Simulation summary

free-standing (100) slab of polar orthorhombic (Pca21) HfO2 with 6 cation layers, polar axis c, 1×2 cell, bare, doped with 1 Al for Hf and 1 F for O per 51 Å² cell, dopants in the outermost cation layer by r²SCAN+rVV10 (remark: not checked against measurements) => min. Al–F dist. 3.38 Å, mean bond-vector change far from the dopant atoms 0.02 Å
isolated slab of 6 cation layers cleaved from bulk rutile TiO2 (P42/mnm) along the (110) plane, 2×1 cell, bare, doped with 1 Al for Ti and 1 F for O per 38 Å² cell, dopants in the outermost cation layer by r²SCAN+rVV10 (remark: not checked against measurements) => min. Al–F dist. 3.58 Å, mean bond-vector change far from the dopant atoms 0.01 Å